Computed values

Ge-doped α-Ga2O3 (R-3c) with 6.25% of the Ga sites substituted (2.6×10²¹ cm⁻³), periodically repeated neutral dopants, lattice constants fixed at the undoped r2SCAN values, no SOC
functional: HSE06 on r2SCAN geometries
remark: this method missed its lab check
theoretical change in E_g on adding as many electrons to the undoped host in jellium: -0.249 eV
electron effective mass from the plasma frequency (undoped host in jellium, same n): 0.492 m₀
unscreened plasma energy ħω_p of the undoped host at the same electron density in jellium: 2.70 eV

AlSb (F-43m) with Te on 1.56% of the Sb sites (2.7×10²⁰ cm⁻³), periodic array of neutral dopants, at the undoped r2SCAN+rVV10 lattice, no spin-orbit coupling
functional: TASK on r2SCAN geometries
remark: the same calculation in HSE06 missed its lab check
theoretical change in E_g on adding as many electrons to the undoped host in jellium: -0.020 eV
electron effective mass from the plasma frequency (undoped host in jellium, same n): 0.379 m₀
unscreened plasma energy ħω_p of the undoped host at the same electron density in jellium: 0.986 eV